First-principles data

Nd-doped wurtzite GaN with Nd on 33.3% of cation sites (fully relaxed Ga32Nd16N48 supercell, one special quasi-random structure) was studied in HSE06 (remark: not checked against measurements), where its static k value perpendicular to the c-axis at fixed strain equals 12.83 and its static dielectric constant parallel to c at constant strain, ε_∥^S equals 16.32.
wurtzite ZnO with Na on 8.33% of the cation sites and B on 8.33% of the cation sites (stress-free, one quasi-random Zn40Na4B4O48 cell) was studied in PBEsol (remark: not checked against measurements), where its static k value perpendicular to the c-axis at fixed strain equals 9.96 and its static dielectric constant parallel to c at constant strain, ε_∥^S equals 11.42.